Calculated properties

When Cd2HgSeTe2 in I-4m2 is calculated with PBEsol, the energy of formation is -0.35 eV/atom. We ran SCAN on WMoN2 in P3m1 (P3m1 order with 6% unlike pairs) (remark: doubtful: it includes the strain energy of another functional's geometry) and found that its energy of formation is -0.36 eV/atom. When ordered Mg0.25Cd0.25Zn0.5O in Pm is calculated with PBEsol, the energy of formation is -1.66 eV/atom. When In1 Rb1 Te2 in I4/mcm is calculated with PET-MAD-S 1.6 (machine-learned potential), the energy of formation is -0.92 eV/atom. When ordered Zr0.5Ti0.5VO4 in Imm2 is calculated with LDA, the energy of formation is -3.08 eV/atom. We ran MACE-MPA-0 (machine-learned potential) on B2 N3 Sc1 in Fmm2 (remark: doubtful: it includes the strain energy of another functional's geometry) and found that its energy of formation is -0.90 eV/atom. We ran r2SCAN on Si2 Ti1 V1 in Cmmm (remark: doubtful: it includes the strain energy of another functional's geometry) and found that its energy of formation is -0.41 eV/atom. We ran PET-OMat-S (machine-learned potential) on Co6 Ge3 Si3 Zr1 in P-6m2 and found that its energy of formation is -0.49 eV/atom. We ran r²SCAN+rVV10 on Zr5TiN6 in C2/m (remark: doubtful: it includes the strain energy of another functional's geometry) and found that its energy of formation is -2.03 eV/atom. Experimentally, NbN (phase not stated) has a formation enthalpy of -236.4 kJ/mol (298.15 K). When WC-type NbN in P-6m2 is calculated with PBE, the energy of formation is -1.14 eV/atom. We ran PW91 on O6 Sn1 Sr2 Ti1 in P4/mmm and found that its energy of formation is -2.77 eV/atom. When Ni3 Pd1 Si4 in Pm is calculated with PBE, the energy of formation is -0.49 eV/atom.